crystal & space group & case & method & remark & result \\
\hline
Ruddlesden-Popper Ba$_2$SnO$_4$ & No. 139 & $\mathrm{As_{O}}$ center (next to 1 Sn), substitution level 1/20 & PBEsol+SOC & - & net μ$_{spin}$ per cell 0.996 μ_B; highest spin magnetic moment among all atomic sites 0.321 μ_B; magnitude of the largest atomic orbital magnetic moment 0.220 μ_B \\
PbFCl-type BaFI & - & $\mathrm{S_{F}}$ center, substitution level 1/8 & mBJ & - & net μ$_{spin}$ per cell 1 μ_B; highest spin magnetic moment among all atomic sites 0.535 μ_B \\
open-framework Si (Si24) & - & $\mathrm{Be_{Si}}$ center (site 2 of 3), 1.67% Be doping & EV93 & - & net μ$_{spin}$ per cell 0.023 μ_B; highest spin magnetic moment among all atomic sites 0.000 μ_B \\
α-PbO2-type SnO2 & Pbcn & Au substituting for Sn, 1 in 8 & BEEF-vdW & - & net μ$_{spin}$ per cell 1 μ_B; highest spin magnetic moment among all atomic sites 0.362 μ_B \\
cubic perovskite RbCaH$_3$ & - & $\mathrm{Y_{Ca}}$ center, substitution level 1/8 & PBEsol & doubtful & net μ$_{spin}$ per cell 0.333 μ_B; highest spin magnetic moment among all atomic sites 0.049 μ_B \\
LiCd$_2$GaS$_4$ & No. 121 & neutral $\mathrm{Va_{Ga}}$ center, 32-site supercell & PBEsol+SOC & doubtful & net μ$_{spin}$ per cell 0.040 μ_B; highest spin magnetic moment among all atomic sites 0.011 μ_B \\
KBaVF$_6$ & No. 156 & neutral $\mathrm{Va_{F}}$ center (site 1 of 2), 27-site supercell & r2SCAN+D3(BJ) & - & net μ$_{spin}$ per cell 7 μ_B; highest spin magnetic moment among all atomic sites 2.008 μ_B \\
La2GeMoO8 & I-4 & neutral Ge vacancy, 48-atom cell & PBEsol+SOC & - & net μ$_{spin}$ per cell 3.978 μ_B; highest spin magnetic moment among all atomic sites 0.611 μ_B; magnitude of the largest atomic orbital magnetic moment 0.004 μ_B \\
Pb$_8$S$_5$Se$_3$ & No. 2 & $\mathrm{Bi_{Se}}$ center (site 1 of 2), substitution level 1/6 & PBEsol & doubtful & net μ$_{spin}$ per cell 0.161 μ_B; highest spin magnetic moment among all atomic sites 0.037 μ_B \\
Ga$_4$TeS$_3$ & No. 156 & neutral $\mathrm{Te_{Ga}}$ center (site 4 of 4), 32-site supercell & BEEF-vdW & doubtful: the moment doesn't fit the electron count, so bands are partly filled on this k-mesh & net μ$_{spin}$ per cell 1.187 μ_B; highest spin magnetic moment among all atomic sites 0.205 μ_B \\
orthorhombic CaSnO$_3$ & - & $\mathrm{Bi_{Sn}}$ center, substitution level 1/8 & r2SCAN+rVV10 & - & net μ$_{spin}$ per cell 1 μ_B; highest spin magnetic moment among all atomic sites 0.160 μ_B \\
TlSn2Br5 & Fmmm & In substituting for Sn, 1 in 8 & LDA & doubtful: the moment doesn't fit the electron count, so bands are partly filled on this k-mesh & net μ$_{spin}$ per cell 0.889 μ_B; highest spin magnetic moment among all atomic sites 0.337 μ_B \\
K$_2$PdO$_2$ & No. 36 & neutral $\mathrm{Va_{Pd}}$ center, 30-site supercell & r2SCAN+D3(BJ) & - & net μ$_{spin}$ per cell 2 μ_B; highest spin magnetic moment among all atomic sites 0.352 μ_B \\
Ba$_2$ZrTiO$_6$ & No. 225 & $\mathrm{In_{Ti}}$ center, substitution level 1/4 & BEEF-vdW & doubtful & net μ$_{spin}$ per cell 0.304 μ_B; highest spin magnetic moment among all atomic sites 0.025 μ_B \\
Ruddlesden-Popper Sr$_3$Mn$_2$O$_7$ & - & neutral $\mathrm{Va_{O}}$ center (site 3 of 3), 48-site supercell & r2SCAN+rVV10 & not the ground state & net μ$_{spin}$ per cell 26 μ_B; highest spin magnetic moment among all atomic sites 2.959 μ_B \\
Sn$_2$F$_3$Cl & No. 198 & neutral $\mathrm{Cl_{i}}$ center, 24-site supercell & LDA & - & net μ$_{spin}$ per cell 0.996 μ_B; highest spin magnetic moment among all atomic sites 0.326 μ_B \\